Computed values

Task: estimate the HSE06 result for CaFeO3 in P21/c.
Answer: net magnetic moment μ 0.80 Bohr magnetons per atom